formula & space group & system & method & remark & harmonic vibrational wavenumber [cm⁻¹] & harmonic wavenumber ν̃ with both of the defect's nitrogen-14 atoms replaced by nitrogen-15 [cm⁻¹] & ω$_{harm}$ (¹⁶O → ¹⁸O at a nearby O) [cm⁻¹] \\
\hline
α-quartz GeO$_2$ & #152 & (N$_{O}$–N$_{O}$) defect complex, charge +1, C1 symmetry, local vibrational mode: the 3rd highest of 5, in a phonon gap & r2SCAN & its lab check passed, but had no case like this & 787 & 774 & 762 \\